DFT results

crystal; system; theory; remark; activation barrier from the adsorbed state [eV]; transition-state energy relative to the separated reactants [eV]
bare ruthenium(0001); reaction Ta(NtBu)(NMe2)3 → Ta(NMe2)3* + NtBu* (Ta(NtBu)(NMe2)3 = (tert-butylimido)tris(dimethylamido)tantalum), 1.01 nm² cell; rev-vdW-DF2//r²SCAN+rVV10; "r2SCAN+rVV10 missed its lab check on barriers; crowded by its periodic images"; 0.74; -2.54